DFT results

Crystal	Space group	System	Theory	Result
SnSi₅C₆	No. 25	neutral C on the Sn site (CSn), periodic cell with 72 atoms	r²SCAN+rVV10	calculated largest energy gap near the Fermi level 1.337 eV; calculated energy of the lowest unoccupied state relative to the highest occupied state 1.337 eV
CdZn₃S₃Se	No. 156	-	HSE06 hybrid DFT	calculated largest energy gap near the Fermi level 2.491 eV; calculated energy of the lowest unoccupied state relative to the highest occupied state 2.491 eV
scandium indium gallium nitride (ScIn₃Ga₄N₈)	No. 6	As incorporated on the N sublattice (AsN) (site 8 of 8), substitution level 1/16	HSE06 hybrid DFT	calculated largest energy gap near the Fermi level 1.399 eV; calculated energy of the lowest unoccupied state relative to the highest occupied state 1.399 eV
francium silver copper selenide (FrAg₂CuSe₂)	No. 12	Pb incorporated on the Ag sublattice (PbAg), substitution level 1/8	HSE06 hybrid DFT	calculated largest energy gap near the Fermi level 0.753 eV; calculated energy of the lowest unoccupied state relative to the highest occupied state 0.709 eV; total spin moment per cell 1 Bohr magnetons; maximum local spin moment 0.239 Bohr magnetons